{"formula": "WMoCV", "sg": "P3m1", "xc": "DFT-LDA", "D(E) averaged from about 0.2 eV below to about 0.2 eV above E_F [states/eV per atom]": 0.957, "mean Fermi velocity ⟨v_F⟩ [10⁵ m/s]": 2.761}
{"formula": "hcp hafnium", "xc": "r²SCAN", "D(E) averaged from about 0.2 eV below to about 0.2 eV above E_F [states/eV per atom]": 0.697, "mean Fermi velocity ⟨v_F⟩ [10⁵ m/s]": 4.342}